{"formula": "Co(CH2CCH2)(CO)* fragmentation step giving Co(CH2CCH2)* + CO* on an Co(0001) slab", "xc": "r2SCAN+rVV10//rev-vdW-DF2", "remark": "this method puts whole depositions too far uphill", "ΔE_rxn (species adsorbed separately) [eV]": 0.00}
{"formula": "decomposition of surface-bound CHCCHCHCC to surface-bound CCCHCHCC and hydrogen adatom on Mo(110)", "xc": "optB88-vdW//rev-vdW-DF2", "remark": "not checked against measurements", "ΔE_rxn (species adsorbed separately) [eV]": 0.08}
{"formula": "the reaction CH3CH(CH3)OH* → CH3CH(CH3)O* + H* on Cu(111)", "xc": "rev-vdW-DF2", "remark": "not checked against measurements", "ΔE_rxn (species adsorbed separately) [eV]": -0.13}
{"formula": "β-Si3N4(0001) with surface group densities of 6.0 nm⁻² (OH) and 6.0 nm⁻² (NH)", "case": "reaction AcOH → OAc* + H* (by O-H scission, opening one of the surface's Si-N bonds; AcOH = acetic acid), 1.50 nm² cell", "xc": "HSE06-D3(BJ)//r2SCAN+rVV10", "remark": "not checked against measurements; the slab has a lower form", "ΔE_rxn (separated reactants → adsorbed products) [eV]": 0.79}